With BEEF-vdW, we obtain for a neutral Li interstitial in VSn4S5Se5 (P3m1) (45-atom cell, from the pure elements) (remark: doubtful: it includes the strain energy of another functional's geometry) a formation energy of -1.6 eV. With r2SCAN, we obtain for a neutral Ge-on-V antisite in SrGeV2O8 (P-3) (36-atom cell, from the pure elements) a formation energy of 5.6 eV. Calculations on a neutral P vacancy (VP) (5-fold site) in tetragonal strontium scandium palladium phosphide (Sr2ScPd7P3) (I-4m2, #119) (26-atom supercell, elemental reference states) with PBEsol yield a formation energy of 2.7 eV. With SOGGA11, we obtain for a neutral B interstitial (B_{i}) in hexagonal HfPdZn4 intermetallic (P6/mmm, #191) (36-atom supercell, elemental reference states) (remark: doubtful: it includes the strain energy of another functional's geometry) a formation energy of 1.3 eV. With LDA, we obtain for a neutral As vacancy (VAs) (site 4 of 8) in rhombohedral ordered In0.875Al0.125As (R3m, #160) (48-atom supercell, elemental reference states) (remark: doubtful: it includes the strain energy of another functional's geometry) a formation energy of 2.7 eV. With r²SCAN+SOC, we obtain for a neutral Mo vacancy (VMo) (site 3 of 3) in trigonal tungsten molybdenum aluminum nitride (W2Mo3AlN6) (P3m1, #156) (48-atom supercell, elemental reference states) a formation energy of 2.0 eV. With r²SCAN+rVV10, we obtain for a neutral Al-on-Ni antisite defect (AlNi) (site 2 of 3) in monoclinic CoPtNi3Al3 intermetallic (Pm, #6) (24-atom supercell, elemental reference states) a formation energy of 0.2 eV. With HSE06, we obtain for a neutral S vacancy (VS) (site 1 of 3) in monoclinic ordered Cd0.8Hg0.2S0.6Te0.4 (Cm, #8) (30-atom supercell, elemental reference states) a formation energy of 3.0 eV. Calculations on a neutral V-on-Nb antisite in NbV2Ga2 (P4/mbm) (30-atom cell, from the pure elements) with PET-MAD-S 1.6 (machine-learned potential) yield a formation energy of 0.4 eV. With SOGGA, we obtain for a neutral C-on-N antisite in VTi3C3N (R3m) (32-atom cell, from the pure elements) (remark: doubtful: it includes the strain energy of another functional's geometry) a formation energy of 2.0 eV. Calculations on a neutral Ga-on-P antisite defect (GaP) (site 2 of 5) in rhombohedral ordered GaP0.625As0.375 (R3m, #160) (48-atom supercell, elemental reference states) with r2SCAN yield a formation energy of 2.8 eV. Calculations on a neutral Mg-on-Zn antisite defect (MgZn) in tetragonal ordered Mg0.5Zn0.5La2 (P4/mmm, #123) (24-atom supercell, elemental reference states) with r2SCAN yield a formation energy of 0.5 eV. With LDA, we obtain for a neutral Ti vacancy (VTi) in orthorhombic TiGeO4 (Pmc2_1, #26) (24-atom supercell, elemental reference states) (remark: doubtful: it includes the strain energy of another functional's geometry) a formation energy of 13.7 eV. With rev-vdW-DF2, we obtain for a neutral Sc vacancy (VSc) (next to 1 In, 7 Pd and 6 Sc) in monoclinic Sc6Pd5In intermetallic (C2/m, #12) (24-atom supercell, elemental reference states) (remark: doubtful: it includes the strain energy of another functional's geometry) a formation energy of 1.8 eV. With HSE06, we obtain for a neutral O interstitial (O_{i}) in monoclinic Fe7Pt3Ni2 intermetallic (P2/m, #10) (24-atom supercell, elemental reference states) (remark: doubtful: it includes the strain energy of another functional's geometry) a formation energy of -1.3 eV. With LDA, we obtain for a neutral As vacancy (VAs) in rhombohedral potassium sodium gold arsenide (KNa2Au3As2) (R-3m, #166) (32-atom supercell, elemental reference states) (remark: doubtful: it includes the strain energy of another functional's geometry) a formation energy of 2.0 eV. With r²SCAN+SOC, we obtain for a neutral W vacancy (VW) in tetragonal niobium tungsten oxide (NbWO4) (I4_1md, #109) (36-atom supercell, elemental reference states) (remark: doubtful: it includes the strain energy of another functional's geometry) a formation energy of 0.9 eV. Calculations on a neutral O vacancy (site 3 of 3) in Cs3MnO3 (P1) (28-atom cell, from the pure elements) with r2SCAN yield a formation energy of 4.4 eV. With r2SCAN, we obtain for a neutral Ba vacancy (site 1 of 2) in Ba3YFe2O9 (P-3m1) (30-atom cell, from the pure elements) a formation energy of 9.0 eV. Calculations on a neutral Si-on-Ni antisite defect (SiNi) in tetragonal strontium nickel silicide (SrNi2Si2) (I4/mmm, #139) (25-atom supercell, elemental reference states) with HSE06 (remark: doubtful: it includes the strain energy of another functional's geometry) yield a formation energy of 0.3 eV. With r²SCAN+rVV10, we obtain for a neutral N vacancy (next to 2 In, 3 Sc and 1 Y) in YSc3In2N6 (Amm2) (24-atom cell, from the pure elements) (remark: doubtful: it includes the strain energy of another functional's geometry) a formation energy of 3.0 eV. With PET-OMat-S (machine-learned potential), we obtain for a neutral Zr vacancy (VZr) in tetragonal zirconium tantalum silicide (ZrTaSi) (P4/nmm, #129) (24-atom supercell, elemental reference states) a formation energy of 4.4 eV. With TPSS, we obtain for a neutral Se-on-Te antisite defect (SeTe) (site 3 of 3) in monoclinic Sr6SeTe5 (C2/m, #12) (36-atom supercell, elemental reference states) (remark: doubtful: it includes the strain energy of another functional's geometry) a formation energy of -0.6 eV. With r2SCAN, we obtain for a neutral Si vacancy (VSi) (site 4 of 4) in monoclinic ordered Sn0.125Si0.875C (C2, #5) (48-atom supercell, elemental reference states) a formation energy of 7.8 eV.